Calculated properties

According to DFT-r2SCAN, Sr4Nb5O15 (strontium niobium oxide) in C2/c, no. 15 has a shear modulus of 91 GPa and a Young's modulus of 234 GPa.
At the r²SCAN+rVV10 level, As2Sn2Te5 in P-3m1, no. 164 shows a shear modulus of 27 GPa and a Young's modulus of 66 GPa.
At the DFT-r2SCAN level, Mg2Pt6B in P4/mmm shows a shear modulus of 58 GPa and a Young's modulus of 160 GPa.
According to DFT-r2SCAN, intermetallic Fe13Pt3 in Pm-3m, no. 221 has a shear modulus of 74 GPa and a Young's modulus of 197 GPa.
According to r²SCAN+rVV10, ordered Sc0.125Ga0.875N in Cm, no. 8 has a shear modulus of 94 GPa and a Young's modulus of 242 GPa.
According to DFT-r2SCAN, MnRuP (manganese ruthenium phosphide) in P-62m, no. 189 has a shear modulus of 95 GPa and a Young's modulus of 246 GPa.
According to DFT-r2SCAN, Y2TiN3 (yttrium titanium nitride) in I4/mmm, no. 139 has a shear modulus of 137 GPa and a Young's modulus of 328 GPa.
According to r²SCAN+U, Sr4MnTi3O12 in Im-3m has a shear modulus of 124 GPa and a Young's modulus of 306 GPa.
At the DFT-r2SCAN level, La16O16OsS8Se3 in Cm, no. 8 shows a shear modulus of 34 GPa and a Young's modulus of 89 GPa.
At the DFT-r2SCAN level, gallium nitride shows a shear modulus of 114 GPa and a Young's modulus of 287 GPa. Measurements on GaN (P63mc) find a shear modulus of 121 GPa (hexagonal, Voigt average of measured single-crystal stiffnesses) and a Young's modulus of 308 GPa (single crystal).
According to DFT-r2SCAN, holmium digallide in P6/mmm, no. 191 has a shear modulus of 64 GPa and a Young's modulus of 152 GPa.
According to r²SCAN+rVV10, C6H10O2N2·H2O in P-1, no. 2 has a shear modulus of 6 GPa and a Young's modulus of 17 GPa.
According to r²SCAN+rVV10, smithite AgAsS2 has a shear modulus of 15 GPa and a Young's modulus of 40 GPa.
According to DFT-r2SCAN, B7C32Cu8N32Pt in P-42m, no. 111 has a shear modulus of 6 GPa and a Young's modulus of 19 GPa.
At the DFT-r2SCAN level, KHg2-type Al2Sr shows a shear modulus of 37 GPa and a Young's modulus of 87 GPa.
According to DFT-PBEsol, B2BaHfO6 in R-3c, no. 167 has a shear modulus of 35 GPa and a Young's modulus of 94 GPa.
According to DFT-r2SCAN, columbite cadmium metatantalate has a shear modulus of 61 GPa and a Young's modulus of 161 GPa.
According to r²SCAN+U, BaCa4Co4O32P8Sr3 in P1, no. 1 has a shear modulus of 38 GPa and a Young's modulus of 98 GPa.
According to DFT-r2SCAN, LuAg2 in I4/mmm has a shear modulus of 38 GPa and a Young's modulus of 101 GPa.
At the r²SCAN+rVV10 level, intermetallic La2Pt7In12 in P-6, no. 174 shows a shear modulus of 22 GPa and a Young's modulus of 61 GPa.
At the DFT-r2SCAN level, B3 magnesium oxide shows a shear modulus of 51 GPa and a Young's modulus of 134 GPa. In the lab, MgO (cubic, Fm-3m) shows a Young's modulus of 320 GPa. In the lab, MgO (periclase, Fm-3m) shows a shear modulus of 129.4 GPa.
At the DFT-r2SCAN level, Sr2BiO4 in Pbam shows a shear modulus of 48 GPa and a Young's modulus of 124 GPa.
At the DFT-r2SCAN level, I3La3Sb in I4132, no. 214 shows a shear modulus of 14 GPa and a Young's modulus of 35 GPa.
At the DFT-r2SCAN level, La3RhO6 (lanthanum rhodium oxide) in R-3, no. 148 shows a shear modulus of 45 GPa and a Young's modulus of 121 GPa.